First-principles data

derived from AMSET without the carriers' screening of phonons (r²SCAN's bands fitted to HSE06's, with spin-orbit coupling), and from the phonons' Boltzmann equation (r²SCAN) gives beryllium polonide [No. 186] (temperature: 300) a figure of merit zT at 900 K and optimal electron doping, with κ$_{l}$ scaled from its 300 K value of 0.68.

derived from AMSET without the carriers' screening of phonons (r²SCAN's bands fitted to HSE06's, with spin-orbit coupling), and from the phonons' Boltzmann equation (r²SCAN) gives cadmium diphosphide [No. 33] a figure of merit zT at 900 K and optimal electron doping, with κ$_{l}$ scaled from its 300 K value of 0.6.

derived from AMSET without the carriers' screening of phonons (r²SCAN's bands fitted to HSE06's, with spin-orbit coupling), and from the phonons' Boltzmann equation (r²SCAN) gives scheelite-type PWO (temperature: 300) a figure of merit zT at 900 K and optimal electron doping, with κ$_{l}$ scaled from its 300 K value of 0.52.

derived from AMSET without the carriers' screening of phonons (r²SCAN's bands fitted to HSE06's, with spin-orbit coupling), and from the phonons' Boltzmann equation (r²SCAN+rVV10) gives Se2S [P21/c] (temperature: 900, bands: hse06, carriers: electrons, doping: 19) a figure of merit zT at 900 K and optimal electron doping, with κ$_{l}$ scaled from its 300 K value of 1.41.

derived from AMSET without the carriers' screening of phonons (r²SCAN's bands fitted to HSE06's, with spin-orbit coupling), and from the phonons' Boltzmann equation (r²SCAN) gives Zn2GeSe4 [I-42m] (temperature: 300) a figure of merit zT at 900 K and optimal electron doping, with κ$_{l}$ scaled from its 300 K value of 0.29.